First-principles data

TiCuAl₂ (P4mm) by PET-OMat-S (machine-learned potential) → volume 15.0 Å³/atom